DFT results

Crystal; Symmetry; Method; Mean nearest-neighbour (NN) distance of silicon for a coordination number of 12 [angstrom]
TiTaNi2Al3Si; #25; DFT-r2SCAN; 2.810